r²SCAN+rVV10 with HSE06 band edges predicts that hexagonal K<sub>3</sub>As(10-10) covered by rhombohedral Bi<sub>2</sub>Te<sub>3</sub>(0001) has a valence-band edge of Bi<sub>2</sub>Te<sub>3</sub> above that of K<sub>3</sub>As of -0.665 eV and a conduction-band edge of Bi<sub>2</sub>Te<sub>3</sub> above that of K<sub>3</sub>As of -1.13 eV.
r²SCAN+rVV10 with HSE06 band edges gives cubic ZnGa<sub>2</sub>O<sub>4</sub>(111) covered by trigonal BaZnO<sub>2</sub>(0001) a valence-band edge of BaZnO<sub>2</sub> above that of ZnGa<sub>2</sub>O<sub>4</sub> of 1.37 eV and a conduction-band edge of BaZnO<sub>2</sub> above that of ZnGa<sub>2</sub>O<sub>4</sub> of 0.927 eV.
r²SCAN+rVV10 with HSE06 band edges predicts that orthorhombic In<sub>4</sub>Te<sub>3</sub>(010) covered by half-Heusler ZrCoBi(110) has a valence-band edge of ZrCoBi above that of In<sub>4</sub>Te<sub>3</sub> of -0.270 eV and a conduction-band edge of ZrCoBi above that of In<sub>4</sub>Te<sub>3</sub> of 0.559 eV.
In the lab, the interface of GaN with SiO2 shows a valence band offset of 2 eV (GaN's edge is the higher, plasma oxidation of Si, XPS) and a conduction band offset of 3.6 eV (SiO2's edge is the higher, plasma oxidation of Si, XPS). r²SCAN+rVV10 with HSE06 band edges predicts that trigonal SiO<sub>2</sub>(10-10) covered by hexagonal GaN(10-10) has a valence-band edge of GaN above that of SiO<sub>2</sub> of 1.84 eV and a conduction-band edge of GaN above that of SiO<sub>2</sub> of -2.82 eV.
r²SCAN+rVV10 with HSE06 band edges predicts that cubic InSb(110) covered by cubic LaAlO<sub>3</sub>(110) has a valence-band edge of LaAlO<sub>3</sub> above that of InSb of -3.17 eV and a conduction-band edge of LaAlO<sub>3</sub> above that of InSb of 1.61 eV.
r²SCAN+rVV10 with HSE06 band edges gives monoclinic Ag<sub>2</sub>SiS<sub>3</sub>(10-1) covered by trigonal CuScS<sub>2</sub>(11-20) a valence-band edge of CuScS<sub>2</sub> above that of Ag<sub>2</sub>SiS<sub>3</sub> of 0.520 eV and a conduction-band edge of CuScS<sub>2</sub> above that of Ag<sub>2</sub>SiS<sub>3</sub> of -0.139 eV.
r²SCAN+rVV10 with HSE06 band edges gives tetragonal CuInSe<sub>2</sub>(110) covered by tetragonal InGaAs<sub>2</sub>(100) [zincblende (110)] a valence-band edge of InGaAs<sub>2</sub> above that of CuInSe<sub>2</sub> of 0.348 eV and a conduction-band edge of InGaAs<sub>2</sub> above that of CuInSe<sub>2</sub> of 0.165 eV.
r²SCAN+rVV10 with HSE06 band edges gives hexagonal WS<sub>2</sub>(0001) covered by monoclinic Nb<sub>2</sub>O<sub>5</sub>(100) a valence-band edge of Nb<sub>2</sub>O<sub>5</sub> above that of WS<sub>2</sub> of -3.15 eV and a conduction-band edge of Nb<sub>2</sub>O<sub>5</sub> above that of WS<sub>2</sub> of -0.547 eV.